## (11-20)-oriented rhombohedral AlBAs2 surface [R3m], 9.3 Å thick film
HSE06 results
electron affinity χ: 4.23 eV

## rhombohedral BiInSe2Te [R3m], isolated sheet, 1-layer
PBE+D3(BJ) results
remark: doubtful
electron affinity χ: 4.82 eV

## HfTeS, isolated sheet
r2SCAN results
electron affinity χ: 4.81 eV

## (100)-oriented orthorhombic ZnGeN2 surface [Pna21], 10.8 Å thick film
PBEsol results
electron affinity χ: 4.55 eV

## orthorhombic Ta2O5 (tantalum oxide) [Cmmm], (010) surface, 6.5 Å thick film
PBE0@PBE results
electron affinity χ: 2.70 eV
lab value: Ta2O5 (phase not stated): electron affinity 3.2 eV

## monoclinic HfZrO4 (hafnium zirconium oxide) [P21], (100) surface, 15.3 Å thick film
WC results
electron affinity χ: 3.70 eV

## (010)-oriented monoclinic Si4C3Ge surface [Cm], 8.1 Å thick film
PBE results
electron affinity χ: 4.22 eV

## rhombohedral KBiS2 (potassium bismuth sulfide) [R-3m], (11-20) surface, 8.2 Å thick film
LAK results
electron affinity χ: 2.17 eV